First-principles data

crystal & symmetry & system & functional & remark & result \\
\hline
Ca2PtAu & P4/mmm, No. 123 & (110) facet, 7.4-Å-thick slab & HSE06 & - & work function 3.13 eV \\
HfW2Sn & P21/m, No. 11 & - & PBEsol & - & density of states within about 0.4 eV of the Fermi level 0.549 states/eV per atom \\
Bi3Te2Se2 & C2/m, No. 12 & (001) facet, 14.8-Å-thick slab & r2SCAN+D4 & - & theoretical band gap 0.00 eV \\
Co2Ni3 & C2/m & - & r2SCAN+rVV10 & - & density of states within about 0.4 eV of the Fermi level 0.922 states/eV per atom; spin polarisation near the Fermi level -70.52 %; largest spin moment on one atom 1.985 μB \\
Ta15Ru & Pm-3m, No. 221 & neutral interstitial O, periodic cell with 32 atoms & r²SCAN & - & density of states within about 0.4 eV of the Fermi level 0.970 states/eV per atom \\
ScAuAg & P4/nmm, No. 129 & (100) facet, 8.8-Å-thick slab & PBEsol & - & theoretical band gap 0.00 eV \\
Mg2Mo3O8 & P63mc, No. 186 & Bi on the Mo site, substitution level 1/6 & r²SCAN & doubtful: the reference from which the result counts may be unsound & change in volume per atom 4.837 % \\
CeC2 & - & (110) thin film, with a thickness of about 10 Å & vdW-DF2 & - & work function 2.85 eV \\